Relaxed structures from a DFT study of the aqueous cleavage of the Ge-O bond of Ge(OH)3-OSiH3 (a cluster model of SiGe's oxide) by acid hydrolysis with H3O⁺; no further explicit waters

They can include metastable forms and fragments. Learned potentials proposed many of the starting structures.

The reactants' complex (1 Ge, 9 H, 5 O and 1 Si atoms, charge +1, singlet), relaxed in B3LYP-D4 in a continuum of water:
16
pbc="F F F"
O 0.914 -0.816 -0.95
Ge 0.358 0.895 -1.075
O -0.519 1.162 -2.578
O 1.683 2.046 -1.178
O -0.576 1.125 0.388
Si -1.897 0.535 1.196
O 1.2 -2.122 1.12
H 1.461 -1.136 -1.689
H 1.802 -1.662 1.738
H 2.246 2.053 -0.386
H -1.605 -0.829 1.704
H -3.071 0.485 0.292
H -2.155 1.454 2.326
H 1.084 -1.53 0.228
H -1.258 0.542 -2.702
H 0.334 -2.2 1.567

The products' complex (1 Ge, 9 H, 5 O and 1 Si atoms, charge +1, singlet), relaxed in B3LYP-D4 in a continuum of water:
16
pbc="F F F"
O -1.653 -0.219 -0.657
Ge -0.377 -1.25 -1.281
O 0.572 -0.689 -2.643
O -0.736 -2.919 -1.671
O 0.601 0.681 1.798
Si 0.3 2.298 1.41
O 0.675 -1.26 0.256
H -2.36 -0.056 -1.306
H 0.801 0.255 -2.588
H -1.29 -3.356 -1.001
H 0.559 2.372 -0.041
H -1.105 2.634 1.731
H 1.227 3.154 2.181
H 1.585 -1.603 0.17
H 0.657 -0.427 0.918
H 0.544 0.387 2.723

An intermediate (1 Ge, 9 H, 5 O and 1 Si atoms, charge +1, singlet), relaxed in B3LYP-D4 in a continuum of water:
16
pbc="F F F"
O 1.704 -0.516 -1.205
Ge 0.694 0.455 -0.124
O 0.236 2.093 -0.605
O 0.158 -0.197 1.434
O -1.043 -0.365 -0.812
Si -2.191 -1.323 0.045
O 2.414 1.253 0.559
H 1.199 -1.213 -1.655
H -0.707 2.159 -0.831
H 0.794 -0.06 2.155
H -3.188 -1.677 -0.986
H -2.777 -0.494 1.112
H -1.492 -2.511 0.563
H -1.224 -0.197 -1.756
H 2.337 1.966 1.22
H 3.086 0.628 0.889
